Simulation summary

compound  space group  system  functional  remark  result
HfPd2Au6  C2/m  -  DFT-PBEsol  -  E_form -0.35 eV/atom
MgSc2SnSi  Pmc21  -  SCAN+rVV10  -  reflectance at 589 nm 51.98 %; index of refraction at 589 nm 3.165; extinction coefficient k at 589 nm 3.002; index of refraction at 193 nm 1.256; extinction coefficient k at 193 nm 2.478
Mg2PdBi  P4/mmm  (110) facet, film thickness 9.3 Å  DFT-PBEsol  -  electron work function 4.02 eV
GaAl3N2P2  Cm  (010) facet, film thickness 5.2 Å  DFT-PBEsol  -  ionization potential 5.38 eV
Nb2CuAl3  P63/mmc  (10-10) facet, film thickness 13.3 Å  r2SCAN+rVV10  -  specific surface energy 2.48 J m-2
YPtAg  P21/m  -  PET-MAD-S 1.6 (machine-learned potential)  -  volume per atom 20.3 Å3/atom
TaRu2Ge  -  slab model of the (100) surface, around 8 Å in thickness, indices relative to the ordered structure's axes, outermost Ru exchanged for Fe  HSE12  doubtful  electron work function 4.32 eV
CsK4H5  C2/m  -  GAM  -  conduction-band effective mass 0.60 m0
GaBiTe2  R-3m  -  DFT (r2SCAN)  -  a-axis lattice constant 4.462 Å; cell length c 22.00 Å
NbNi2Te2Se  P21/m  sheet, 1 layer  PBEsol+DMFT  -  long-time d-shell moment in the paramagnet (maximum over sites) 0.127 Bohr magnetons; largest unscreened (instantaneous) d-shell local moment 1.737 Bohr magnetons; mass enhancement m*/m 1.328
VTe2H  R3m  two-dimensional crystal, 2-layer  HISS  -  calculated smallest valence-to-conduction band gap at the same k-point 2.106 eV
AuInTe2  Pccm  -  r2SCAN+D3(BJ)  -  calculated smallest valence-to-conduction band gap at the same k-point 1.155 eV
W7Ag  Cmmm  (100) facet, film thickness 4.7 Å  EAM (force field)  -  specific surface energy 2.69 J m-2
Pt4AgZn5  P4/mmm  -  DFT (r2SCAN)  -  calculated energy band gap 0.00 eV
Pb2SBr2  Cmcm  two-dimensional crystal, 1-layer-thick film  rev-vdW-DF2  -  cleavage energy Ecl 0.42 J m-2
In8Se7S  R3m  -  rev-vdW-DF2  -  energy relative to the composition-weighted average of InS and InSe in their R-3m forms 1.547 meV atom⁻¹
Ga4AlN2P3  -  slab model of the (11-20) surface, around 7 Å in thickness, indices relative to the ordered structure's axes, outermost P exchanged for As  DFT-PBEsol  -  average nearest-neighbor distance ⟨dNN⟩ 2.070 Å; geometric thickness (center to center of the outermost atoms) 6.672 Å; first-neighbor distance from a substitutional site to the film's host atoms 2.376 Å
In7SnAs5Sb  P1  two widely spaced dopants  DFT (r2SCAN)  -  defect–defect interaction energy (negative if attractive) -0.048 eV
TlTaSe3  Pnma  -  hybrid DFT (HSE06)  -  calculated energy band gap 0.90 eV
AgCuIn4  Fmmm  substitutional lithium on the copper site, 1 out of 4  DFT (r2SCAN)  -  a-axis lattice constant 9.546 Å; lattice parameter b 9.564 Å; cell length c 11.24 Å; doped-site bond distance d_avg, averaged over the 10 nearest neighbours 2.854 Å; relative variation of the volume per atom 0.974 %
Sc3ZnGa2  P4/mmm  substitutional mercury on the gallium site, 1 out of 8  r2SCAN+SOC  -  electronic density of states near the Fermi level (within about 0.4 eV) 0.560 states/eV per atom
MgLa2YO  P4/mmm  neutral Y-on-Mg antisite, 40-atom cell, from the pure elements  DFT (LDA)  doubtful: it includes the strain energy of another functional's geometry  defect formation enthalpy ΔHf 0.30 eV
TiNb2Mo3  P4/mmm  -  hybrid DFT (HSE06)  -  electronic density of states near the Fermi level (within about 0.2 eV) 0.943 states/eV per atom
Zr4Co4AlGa  C2/m  -  PET-OMat-S (machine-learned potential)  -  polycrystalline shear modulus in the Voigt-Reuss-Hill approximation 42.01 GPa; Young's modulus E in the Hill approximation 114.7 GPa; highest zone-center phonon frequency of the computed cell 360.8 cm⁻¹; energy relative to the composition-weighted average of Zr2Co2Al and Zr2Co2Ga in their Immm forms -0.304 meV atom⁻¹; Poisson's ratio from the Hill-averaged bulk and shear moduli 0.365; vL (polycrystal) 5.225 km s⁻¹